DFT results

LAK on r2SCAN geometries run on amorphous oxide of In and Ga in the atomic ratio 1:2, In atom (neighbours O at 2.02, 2.10, 2.10 and 2.55 Å; H at 1.84 Å; nearest metal Ga at 2.99 Å; 1.84 Å from the defect) at an O vacancy holding one H (charge 0; as H on metal; the missing O was bonded to 2 In and 2 Ga; nearest metals Ga at 1.8 Å, In at 2.0 Å, In at 2.3 Å, Ga at 2.5 Å and Ga at 3.7 Å) (remark: not checked against measurements; a learned potential made the glass; it may ionize in a larger cell; the isotropic part lacks core polarization; this form is never the stable one in HSE06) finished: ¹¹⁵In isotropic hyperfine coupling constant = 225 MHz, principal value of A(¹¹⁵In) with the smallest magnitude = 203 MHz, ¹¹⁵In hyperfine coupling tensor principal component (intermediate in magnitude) = 207 MHz, ¹¹⁵In hyperfine coupling tensor principal component (largest in magnitude) = 266 MHz
LAK on r2SCAN geometries run on a-InGaZnO4, metal with the most spin at an O vacancy holding one H (charge 0; with one electron trapped on metals) (remark: not checked against measurements; a learned potential made the glass; the isotropic part lacks core polarization; such forms are almost never the stable ones; most sites may ionize in a larger cell; some sites aren't minima in HSE06; some sites ionize in HSE06; some sites have a separate and much higher structure than the next lower charge's) finished: Fermi contact term for ¹¹⁵In, mean over the 4 sites bonded to 5 O = 2817 MHz
r2SCAN run on a-InGaZnO (In:Ga:Zn = 1:3:6), metal with the most spin at an O vacancy holding one H (charge 0; with one electron trapped on metals) (remark: not checked against measurements; a learned potential made the glass; this method's Ga and In couplings were 30 to 70% too small in two measured radicals; the isotropic part lacks core polarization; such forms are almost never the stable ones; most sites may ionize in a larger cell) finished: isotropic ¹¹⁵In hfcc, mean across 4 sites where it is In = 5262 MHz, A_iso(¹¹⁵In) (min. of 4 sites where that metal is In) = 4137 MHz, maximum isotropic ¹¹⁵In hyperfine coupling constant among 4 sites where that atom is In = 6538 MHz, 1σ spread of ¹¹⁵In A_iso over 4 sites where that metal is In = 1126 MHz
LAK on r2SCAN geometries run on a-InGaZnO (In:Ga:Zn = 1:1:4), In atom (neighbours O at 2.08, 2.13 and 2.14 Å; nearest metal Zn at 2.78 Å; 2.48 Å from the defect) with the most spin in its sphere at an O vacancy holding one H (charge 0; as H on metal; the missing O was bonded to 1 In and 2 Zn; nearest metals Zn at 1.6 Å, In at 2.1 Å, In at 2.5 Å, Ga at 3.0 Å and Zn at 3.0 Å) (remark: not checked against measurements; a learned potential made the glass; the isotropic part lacks core polarization; this form is never the stable one in HSE06) finished: ¹¹⁵In isotropic hyperfine coupling constant = 7602 MHz, principal value of A(¹¹⁵In) with the smallest magnitude = 7489 MHz, ¹¹⁵In hyperfine coupling tensor principal component (intermediate in magnitude) = 7493 MHz, ¹¹⁵In hyperfine coupling tensor principal component (largest in magnitude) = 7824 MHz
r2SCAN run on a-InGaZnO (In:Ga:Zn = 3:1:1), In atom (neighbours O at 2.10, 2.16, 2.21, 2.33 and 2.41 Å; H at 1.93 Å; nearest metal Zn at 2.85 Å; 1.93 Å from the defect) at an O vacancy holding one H (charge 0; as H on metal; the missing O was bonded to 2 In and 1 Zn; nearest metals In at 1.9 Å, Zn at 2.0 Å, In at 2.5 Å, Ga at 3.3 Å and In at 3.5 Å) (remark: not checked against measurements; a learned potential made the glass; it may ionize in a larger cell; this method's Ga and In couplings were 30 to 70% too small in two measured radicals; the isotropic part lacks core polarization; this form is never the stable one in HSE06) finished: ¹¹⁵In isotropic hyperfine coupling constant = 206 MHz, principal value of A(¹¹⁵In) with the smallest magnitude = 194 MHz, ¹¹⁵In hyperfine coupling tensor principal component (intermediate in magnitude) = 196 MHz, ¹¹⁵In hyperfine coupling tensor principal component (largest in magnitude) = 226 MHz
r2SCAN run on a-InGaZnO (In:Ga:Zn = 2:1:2), In atom (neighbours O at 2.03, 2.13, 2.19 and 2.22 Å; H at 1.84 Å; nearest metal Zn at 3.12 Å; 1.84 Å from the defect) at an O vacancy holding one H (charge 0; as H on metal; the missing O was bonded to 2 In and 1 Zn; nearest metals Zn at 1.8 Å, In at 2.2 Å, In at 2.3 Å, Zn at 2.9 Å and Ga at 3.5 Å) (remark: not checked against measurements; a learned potential made the glass; it may ionize in a larger cell; this method's Ga and In couplings were 30 to 70% too small in two measured radicals; the isotropic part lacks core polarization; this form is never the stable one in HSE06) finished: ¹¹⁵In isotropic hyperfine coupling constant = 766 MHz, principal value of A(¹¹⁵In) with the smallest magnitude = 743 MHz, ¹¹⁵In hyperfine coupling tensor principal component (intermediate in magnitude) = 744 MHz, ¹¹⁵In hyperfine coupling tensor principal component (largest in magnitude) = 812 MHz
LAK on r2SCAN geometries run on amorphous In-Ga-Zn oxide (In:Ga:Zn = 1:2:1), In atom (neighbours O at 2.08, 2.20, 2.23 and 2.31 Å; nearest metal Ga at 2.91 Å; 1.47 Å from the defect) with the most spin in its sphere at an O vacancy with one H 3.8 Å away (charge 0; as H on metal; the missing O was bonded to 1 In and 2 Ga; the metals nearest to the vacant site are In at 1.5 Å, Ga at 1.8 Å, Zn at 2.3 Å, Ga at 2.8 Å and Zn at 3.7 Å) (remark: not checked against measurements; a learned potential made the glass; the isotropic part lacks core polarization; this form is never the stable one in HSE06) finished: ¹¹⁵In isotropic hyperfine coupling constant = 3018 MHz, principal value of A(¹¹⁵In) with the smallest magnitude = 2929 MHz, ¹¹⁵In hyperfine coupling tensor principal component (intermediate in magnitude) = 2939 MHz, ¹¹⁵In hyperfine coupling tensor principal component (largest in magnitude) = 3185 MHz
LAK on r2SCAN geometries run on amorphous In-Ga-Zn oxide (In:Ga:Zn = 5:1:3), In atom (neighbours O at 2.11, 2.16, 2.17, 2.18, 2.29 and 2.30 Å; nearest metal Zn at 3.25 Å; 5.13 Å from the defect) at an O vacancy with one H 2.3 Å away (charge 0; as H on metal; the missing O was bonded to 3 In and 1 Zn; the metals nearest to the vacant site are In at 1.9 Å, In at 2.0 Å, In at 2.7 Å, Zn at 2.7 Å and In at 3.4 Å) (remark: not checked against measurements; a learned potential made the glass; the structure isn't a minimum in HSE06; the isotropic part lacks core polarization; this form is never the stable one in HSE06) finished: ¹¹⁵In isotropic hyperfine coupling constant = 62.8 MHz, principal value of A(¹¹⁵In) with the smallest magnitude = 60.0 MHz, ¹¹⁵In hyperfine coupling tensor principal component (intermediate in magnitude) = 60.3 MHz, ¹¹⁵In hyperfine coupling tensor principal component (largest in magnitude) = 68.2 MHz
HSE06 on r2SCAN geometries run on amorphous oxide of In and Zn in the atomic ratio 5:1, In atom (neighbours O at 2.02, 2.14, 2.21, 2.22, 2.37 and 2.51 Å; nearest metal In at 3.25 Å; 4.41 Å from the defect) at an O vacancy with one H 2.5 Å away (charge 0; as H on metal; the missing O was bonded to 3 In and 1 Zn; the metals nearest to the vacant site are In at 2.0 Å, In at 2.4 Å, In at 2.5 Å, In at 2.5 Å and Zn at 3.7 Å) (remark: not checked against measurements; a learned potential made the glass; it may ionize in a larger cell; this method's Ga and In couplings were 30 to 70% too small in two measured radicals; the isotropic part lacks core polarization; this form is never the stable one in HSE06) finished: ¹¹⁵In isotropic hyperfine coupling constant = 62.8 MHz, principal value of A(¹¹⁵In) with the smallest magnitude = 60.6 MHz, ¹¹⁵In hyperfine coupling tensor principal component (intermediate in magnitude) = 61.0 MHz, ¹¹⁵In hyperfine coupling tensor principal component (largest in magnitude) = 66.9 MHz
HSE06 on r2SCAN geometries run on amorphous In-Ga-Zn oxide (In:Ga:Zn = 4:1:1), In atom (neighbours O at 2.04, 2.08, 2.15, 2.17 and 2.19 Å; nearest metal Ga at 2.99 Å; 4.38 Å from the defect) at an O vacancy with one H 3.5 Å away (charge 0; as H on metal; the missing O was bonded to 2 In, 1 Ga and 1 Zn; the metals nearest to the vacant site are Zn at 1.9 Å, In at 1.9 Å, Zn at 2.7 Å, In at 2.7 Å and In at 3.5 Å) (remark: not checked against measurements; a learned potential made the glass; it may ionize in a larger cell; this method's Ga and In couplings were 30 to 70% too small in two measured radicals; the isotropic part lacks core polarization; this form is never the stable one in HSE06) finished: ¹¹⁵In isotropic hyperfine coupling constant = 57.8 MHz, principal value of A(¹¹⁵In) with the smallest magnitude = 56.4 MHz, ¹¹⁵In hyperfine coupling tensor principal component (intermediate in magnitude) = 56.6 MHz, ¹¹⁵In hyperfine coupling tensor principal component (largest in magnitude) = 60.4 MHz
HSE06 on r2SCAN geometries run on a-InGaZnO (In:Ga:Zn = 1:1:2), metal with the most spin at an O vacancy holding one H (charge 0; with one electron trapped on metals) (remark: not checked against measurements; a learned potential made the glass; this method's Ga and In couplings were 30 to 70% too small in two measured radicals; the isotropic part lacks core polarization; such forms are almost never the stable ones; most sites may ionize in a larger cell) finished: isotropic ¹¹⁵In hfcc, mean across 12 sites where it is In = 4431 MHz, A_iso(¹¹⁵In) (min. of 12 sites where that metal is In) = 2199 MHz, maximum isotropic ¹¹⁵In hyperfine coupling constant among 12 sites where that atom is In = 6465 MHz, 1σ spread of ¹¹⁵In A_iso over 12 sites where that metal is In = 1482 MHz
HSE06 on r2SCAN geometries run on amorphous In-Zn oxide (In:Zn = 2:1), In atom (neighbours O at 2.01, 2.07, 2.11 and 2.44 Å; H at 1.82 Å; nearest metal Zn at 2.97 Å; 1.82 Å from the defect) at an O vacancy holding one H (charge 0; as H on metal; the missing O was bonded to 3 In; nearest metals In at 2.1 Å, In at 2.2 Å, In at 2.8 Å, In at 2.9 Å and In at 3.5 Å) (remark: not checked against measurements; a learned potential made the glass; the structure isn't a minimum in HSE06; this method's Ga and In couplings were 30 to 70% too small in two measured radicals; the isotropic part lacks core polarization; this form is never the stable one in HSE06) finished: ¹¹⁵In isotropic hyperfine coupling constant = 61.7 MHz, principal value of A(¹¹⁵In) with the smallest magnitude = 57.2 MHz, ¹¹⁵In hyperfine coupling tensor principal component (intermediate in magnitude) = 57.8 MHz, ¹¹⁵In hyperfine coupling tensor principal component (largest in magnitude) = 70.1 MHz
HSE06 on r2SCAN geometries run on amorphous In-Ga-Zn oxide (In:Ga:Zn = 2:3:1), In atom (neighbours O at 2.10, 2.10, 2.13, 2.21 and 2.33 Å; nearest metal In at 2.99 Å; 1.94 Å from the defect) at an O vacancy with one H 3.0 Å away (charge 0; as H on metal; the missing O was bonded to 2 In, 1 Ga and 1 Zn; the metals nearest to the vacant site are In at 1.9 Å, In at 2.0 Å, In at 2.6 Å, In at 2.9 Å and In at 3.4 Å) (remark: not checked against measurements; a learned potential made the glass; the structure isn't a minimum in HSE06; this method's Ga and In couplings were 30 to 70% too small in two measured radicals; the isotropic part lacks core polarization; this form is never the stable one in HSE06) finished: ¹¹⁵In isotropic hyperfine coupling constant = 948 MHz, principal value of A(¹¹⁵In) with the smallest magnitude = 897 MHz, ¹¹⁵In hyperfine coupling tensor principal component (intermediate in magnitude) = 899 MHz, ¹¹⁵In hyperfine coupling tensor principal component (largest in magnitude) = 1049 MHz
HSE06 on r2SCAN geometries run on amorphous oxide of In and Ga in the atomic ratio 3:1, In atom (neighbours O at 2.10, 2.15, 2.16, 2.19, 2.36 and 2.36 Å; nearest metal In at 3.12 Å; 4.72 Å from the defect) at an O vacancy with one H 3.2 Å away (charge 0; as H on metal; the missing O was bonded to 4 In; the metals nearest to the vacant site are In at 1.9 Å, In at 2.0 Å, In at 2.4 Å, In at 3.8 Å and In at 3.8 Å) (remark: not checked against measurements; a learned potential made the glass; it may ionize in a larger cell; this method's Ga and In couplings were 30 to 70% too small in two measured radicals; the isotropic part lacks core polarization; this form is never the stable one in HSE06) finished: ¹¹⁵In isotropic hyperfine coupling constant = 144 MHz, principal value of A(¹¹⁵In) with the smallest magnitude = 141 MHz, ¹¹⁵In hyperfine coupling tensor principal component (intermediate in magnitude) = 141 MHz, ¹¹⁵In hyperfine coupling tensor principal component (largest in magnitude) = 148 MHz
HSE06 on r2SCAN geometries run on a-InGaZnO (In:Ga:Zn = 4:2:3), In atom (neighbours O at 2.05, 2.06, 2.12, 2.22 and 2.22 Å; nearest metal Zn at 3.11 Å; 2.44 Å from the defect) at an O vacancy with one H 2.8 Å away (charge 0; as H on metal; the missing O was bonded to 2 In and 1 Ga; the metals nearest to the vacant site are Ga at 1.8 Å, Ga at 2.3 Å, In at 2.4 Å, Zn at 2.5 Å and In at 2.9 Å) (remark: not checked against measurements; a learned potential made the glass; it may ionize in a larger cell; this method's Ga and In couplings were 30 to 70% too small in two measured radicals; the isotropic part lacks core polarization; this form is never the stable one in HSE06) finished: ¹¹⁵In isotropic hyperfine coupling constant = -30.0 MHz, principal value of A(¹¹⁵In) with the smallest magnitude = -25.6 MHz, ¹¹⁵In hyperfine coupling tensor principal component (intermediate in magnitude) = -31.4 MHz, ¹¹⁵In hyperfine coupling tensor principal component (largest in magnitude) = -33.1 MHz